Simulation summary

crystal & case & theory & remark & result \\
\hline
bare Ru(0001) & reaction Ru(chd)(CO)3 → C9H7O3Ru* + H* (by C-H scission; Ru(chd)(CO)3 = tricarbonyl(1,3-cyclohexadiene)ruthenium) at a full inhibitor layer of 3-hexyne (bound by hexyne → C6H9* + ½ H2; 3.2 per nm²), less one molecule per cell,, 1.57 nm² cell & r2SCAN+rVV10 & - & QTAIM charge of the reacting C atom at the transition state -0.08 e; QTAIM charge of the reacting H atom at the transition state -0.14 e \\
bare Mo(110) & reaction MoCp2H2 → C10H11Mo* + H* (by C-H scission; MoCp2H2 = bis(cyclopentadienyl)dihydridomolybdenum) at a full inhibitor layer of butanethiol (bound by BuSH → C4H9S* + ½ H2; 5.9 per nm²), less one molecule per cell,, 1.54 nm² cell & r2SCAN+rVV10 & the inhibitors move aside, over an unknown barrier & QTAIM charge of the reacting C atom at the transition state -0.44 e; QTAIM charge of the reacting H atom at the transition state -0.12 e \\
α-cristobalite SiO$_{2}$(101) with 4.9 ≡Si-OH per nm² (one OH per surface Si bearing it) & etch step (*CH2)2(*O)SiF + HCl(g) → (*CH2)(*O)SiClF + *CH3 (HCl breaking the Si-C back bond; CH2 in place of two of the site's O neighbours), 1.63 nm² slab cell & r2SCAN+rVV10 & - & Bader atomic charge of the reacting carbon atom in the transition-state structure -1.02 e; Bader atomic charge of the reacting silicon atom in the transition-state structure 3.12 e; Bader atomic charge of the reacting chlorine atom in the transition-state structure -0.70 e; Bader atomic charge of the reacting hydrogen atom in the transition-state structure 0.01 e \\
bare Cu(111) slab & reaction benzotriazole → C6H4N3* + H* (by C-H scission), in-plane cell area 0.88 nm² & r2SCAN+rVV10 & - & QTAIM charge of the reacting C atom at the transition state -0.17 e; QTAIM charge of the reacting H atom at the transition state -0.08 e \\